First-principles data

With ωB97M-V//PBE0-D3(BJ), we obtain for the gas-phase reaction Ge(NEt2)2 → GeH(NEt2) + EtN=CHMe (remark: not checked against measurements) a reaction enthalpy at 298 K of 112.0 kJ/mol, a Gibbs energy of reaction at 298 K and 1 bar of 53 kJ/mol, a Gibbs energy of reaction at 500 K and 1 bar of 11 kJ/mol and a Gibbs energy of reaction at 700 K and 1 bar of -32 kJ/mol.

With rev-vdW-DF2//PBE0-D3(BJ), we obtain for the gas-phase reaction WOBr → WBr + O (remark: not checked against measurements) a reaction enthalpy at 298 K of 781.9 kJ/mol.

With r²SCAN+rVV10//PBE0-D3(BJ), we obtain for the gas-phase reaction Al(iPr-amd)I2 → Al(iPr-amd)I + I (iPr-amd: N,N'-diisopropylacetamidinate) (remark: not checked against measurements) a reaction enthalpy at 298 K of 352.1 kJ/mol.

Calculations on the gas-phase reaction Al(NEtMe)3 + NH3 → Al(NH2)(NEtMe)2 + HNEtMe with ωB97M-V//PBE0-D3(BJ) (remark: not checked against measurements) yield a reaction enthalpy at 298 K of -5.5 kJ/mol, a Gibbs energy of reaction at 298 K and 1 bar of -18 kJ/mol, a Gibbs energy of reaction at 500 K and 1 bar of -28 kJ/mol and a Gibbs energy of reaction at 700 K and 1 bar of -38 kJ/mol.

With ωB97M-V//PBE0-D3(BJ), we obtain for the gas-phase reaction Ta(O)Et3 → Ta(O)HEt2 + C2H4 (remark: not checked against measurements) a reaction enthalpy at 298 K of 124.5 kJ/mol, a Gibbs energy of reaction at 298 K and 1 bar of 84 kJ/mol, a Gibbs energy of reaction at 500 K and 1 bar of 54 kJ/mol and a Gibbs energy of reaction at 700 K and 1 bar of 24 kJ/mol.

Calculations on the gas-phase reaction Al(N(CH3)2)F2 → Al(CH3N)F2 + CH3 with ωB97M(2)//PBE0-D3(BJ) (remark: not checked against measurements) yield a reaction enthalpy at 298 K of 382.0 kJ/mol.

With CCSD(T)//PBE0-D3(BJ), we obtain for the gas-phase reaction HfCp2Me2 + HF → HfCpMe2F + CpH (remark: not checked against measurements) a reaction enthalpy at 298 K of -24.8 kJ/mol.

Calculations on the gas-phase reaction CH2CHCHCHCCH → CHCCHCHCCH + H2 with ωB97M(2)//PBE0-D3(BJ) (remark: not checked against measurements) yield a reaction enthalpy at 298 K of 184.3 kJ/mol.

Calculations on the gas-phase abstraction MoBr4 + H → MoBr3 + HBr with ωB97M-V//ωB97X-D3(BJ) (remark: this method missed its lab check on transition metals' reaction enthalpies) yield a reaction enthalpy at 298 K of -101.3 kJ/mol, a Gibbs energy of reaction at 100 °C and 1 bar of -121.2 kJ/mol, a Gibbs energy of reaction at 200 °C and 1 bar of -126.7 kJ/mol, a Gibbs energy of reaction at 300 °C and 1 bar of -132.1 kJ/mol and a Gibbs energy of reaction at 400 °C and 1 bar of -137.3 kJ/mol.

With ωB97M-V//PBE0-D3(BJ), we obtain for the gas-phase reaction Ag(dmap) + H2O → Ag(OH) + Hdmap (dmap: 1-dimethylamino-2-propoxo) (remark: not checked against measurements) a reaction enthalpy at 298 K of 36.6 kJ/mol, a Gibbs energy of reaction at 298 K and 1 bar of 29 kJ/mol, a Gibbs energy of reaction at 500 K and 1 bar of 24 kJ/mol and a Gibbs energy of reaction at 700 K and 1 bar of 20 kJ/mol.

Calculations on the gas-phase reaction Hf(CH3O)3Cp + Si(NH2)4 → Hf(NHSi(NH2)3)(CH3O)2Cp + CH3OH (second reactant: a molecular model of an amino group; surface modeled: silicon nitride) with r²SCAN-D4//ωB97X-D3(BJ) (remark: not checked against measurements; the new group bends back onto the metal, which a surface may not allow) yield a reaction enthalpy at 298 K of 35.2 kJ/mol.

With ωB97M(2)//PBE0-D3(BJ), we obtain for the gas-phase reaction Sn(OEt)4 → SnH(OEt)3 + MeCHO (remark: not checked against measurements) a reaction enthalpy at 298 K of 90.4 kJ/mol.

Calculations on the gas-phase reaction As(NEt2)3 + NH3 → As(NH2)(NEt2)2 + HNEt2 with CCSD(T)//PBE0-D3(BJ) (remark: not checked against measurements) yield a reaction enthalpy at 298 K of 7.8 kJ/mol.

Calculations on the gas-phase reaction Si2H6 + H2O → SiH2(SiH3)(OH) + H2 with CCSD(T)//PBE0-D3(BJ) yield a reaction enthalpy at 298 K of -63.7 kJ/mol.

With PW6B95-D3(BJ)//ωB97X-D3(BJ), we obtain for the bimolecular gas-phase exchange MoO$_{2}$Br$_{2}$ + SiH(CH$_{3}$)$_{3}$ → MoH(O)$_{2}$Br + SiBr(CH$_{3}$)$_{3}$ (remark: not checked against measurements) a reaction enthalpy at 298 K of 27.3 kJ/mol.

With r²SCAN-D4//PBE0-D3(BJ), we obtain for the gas-phase reaction Ir(iPr-amd)(cod) + NH3 → Ir(NH2)(cod) + HiPr-amd (cod: 1,5-cyclooctadiene, iPr-amd: N,N'-diisopropylacetamidinato) (remark: not checked against measurements; a species has a lower, rearranged form) a reaction enthalpy at 298 K of 149.5 kJ/mol.

With CCSD(T)//ωB97X-D3(BJ), we obtain for the reaction TiCl$_{4}$(g) + SiH$_{3}$N(CH$_{3}$)$_{2}$(g) → Ti(N(CH$_{3}$)$_{2}$)Cl$_{3}$(g) + SiH$_{3}$Cl(g) (ligand exchange) (remark: not checked against measurements) a reaction enthalpy at 298 K of -19.8 kJ/mol.

With PBE0-D3(BJ), we obtain for the gas-phase reaction TeMe2 + NH3 → TeMe(NH2) + CH4 (remark: not checked against measurements) a reaction enthalpy at 298 K of 13.1 kJ/mol and a reaction entropy at 298 K and 1 bar of -7 J/(mol K).

Calculations on the gas-phase reaction SnCl3(OtBu) → SnCl3(OH) + Me2C=CH2 with ωB97M(2)//PBE0-D3(BJ) (remark: not checked against measurements) yield a reaction enthalpy at 298 K of 71.3 kJ/mol.

Calculations on the gas-phase reaction HfCp2Cl2 + B(OH)(OSiH3)2 → Hf(OB(OSiH3)2)Cp2Cl + HCl (second reactant: a molecular model of boron's hydroxyl; surface modeled: silica) with PW6B95-D3(BJ)//ωB97X-D3(BJ) (remark: not checked against measurements) yield a reaction enthalpy at 298 K of 20.9 kJ/mol.

With r²SCAN-D4//ωB97X-D3(BJ), we obtain for the bimolecular gas-phase exchange MoO$_{2}$Cl$_{2}$ + Al(CH$_{3}$)$_{3}$ → MoO$_{2}$(CH$_{3}$)Cl + Al(CH$_{3}$)$_{2}$Cl (remark: not checked against measurements) a reaction enthalpy at 298 K of -48.0 kJ/mol.

With ωB97M(2)//PBE0-D3(BJ), we obtain for the gas-phase reaction Nb((CH3)3CN)(N(CH3)2)3 → Nb(CH3C(CH3)N)(N(CH3)2)3 + CH3 (remark: not checked against measurements) a reaction enthalpy at 298 K of 302.1 kJ/mol.

With r²SCAN+rVV10//PBE0-D3(BJ), we obtain for the gas-phase reaction cyclo[C(CH2CH3)(SiI3)CHCHCHCH] → cyclo[C(CH2CH3)(SiI2)CHCHCHCH] + I (remark: not checked against measurements) a reaction enthalpy at 298 K of 272.2 kJ/mol.

With ωB97M-V//PBE0-D3(BJ), we obtain for the gas-phase reaction BH2N(C(CH3)(NCH3))(CH3) → BHN(C(CH3)(NCH3))(CH3) + H (remark: not checked against measurements) a reaction enthalpy at 298 K of 356.7 kJ/mol.